Formula & Symmetry & Method & Result \\
\hline
ordered Hf0.5Ti0.5C & No. 123 & r²SCAN & nearest neighbours (Hf–C) 2.24 Å; nearest neighbours (Ti–C) 2.24 Å \\
Cu2Te2O5Cl2 & P-4 & r2SCAN shifted to the HSE06 gap & onset of direct absorption at 1 per μm 3.48 eV; calculated onset above band gap 0.07 eV; onset of direct absorption at 10 per μm 3.65 eV; direct absorption at 589 nm 0.00 per μm; efficiency of an ideal solar cell 0.5 μm thick by direct absorption 1.3 % \\
NiCu9Au2 & No. 2 & r²SCAN & formation energy 0.00 eV/atom \\
Mg2Ag5Al & Pbam & r²SCAN & field gradient Vzz (Mg) -0.16 ×10²¹ V/m²; field gradient's asymmetry (Mg) 0.59; quadrupole coupling size (Mg) 0.766 MHz; highest NQR line (Mg) 0.217 MHz; field gradient Vzz (Al) -0.79 ×10²¹ V/m²; field gradient's asymmetry (Al) 0.90 \\